With LDA on rescaled PBEsol geometries, we obtain for the close-packed ledge of type A, with a fourfold microfacet, on (111)-oriented surfaces of cobalt (Fm-3m, No. 225) (non-reconstructed (223) vicinal slab, 1 ML step height, 9.9 Å terrace width) (remark: the same calculation in r2SCAN+rVV10 missed its lab check) a step energy per repeat unit along the edge of 565 meV and a step line energy of 233.3 meV/Å.

With RPBE on rescaled PBEsol geometries, we obtain for the open step along [11-2] on the Ti-terminated (111) surface of titanium nitride (Fm-3m, No. 225) ((153) vicinal surface, unreconstructed, single-layer step, terrace 4.5 Å, second-lowest edge termination in PBEsol at midway chemical potentials, lowest-coordinated atom Ti with 2 neighbours, zero net excess relative to bulk and terraces) (remark: the same calculation in r2SCAN+rVV10 missed its lab check; the unreconstructed terrace may be unstable against steps) a step energy per repeat unit along the edge of 430 meV and a step line energy of 82.0 meV/Å.

Calculations on the step along [1-10] on the (110) surface of MoSi2 (C11b structure, unreconstructed, one layer high, from the vicinal (3 3 -2) surface with terraces 11.7 Å wide, third lowest-energy edge termination in PBEsol at midway chemical potentials, whose least coordinated atom is Mo with 5 neighbours, with 1 fewer Si atom per period than the crystal and its terraces would have) with r²SCAN+rVV10 on rescaled PBEsol geometries (remark: this method missed its lab check; run without spin, though a magnetic state lies lower) yield a ledge energy per edge period with μ at the mean of its pure-element bounds of 1408 meV, a step energy per unit length at chemical potentials midway between the pure-element limits of 311.3 meV/Å, an E_step per period (Mo-rich, μ_Mo = μ of pure Mo) of 1041 meV and an E_step per period (Si-rich, μ_Si = μ of pure Si) of 1776 meV.